Simulation summary

A dilute Cu impurity in orthorhombic tricobalt boride in Pnma, no. 62 was studied in r2SCAN meta-GGA (remark: it replaces Co; with a chemical potential of 0.0 eV for the replaced atom), where its solution energy relative to the elemental solute equals 0.41 eV.
A dilute Co impurity in AlTi4N3 MAX phase was studied in r2SCAN meta-GGA (remark: it replaces Al; with a chemical potential of -0.69 eV for the replaced atom), where its solution energy relative to the elemental solute equals 0.87 eV.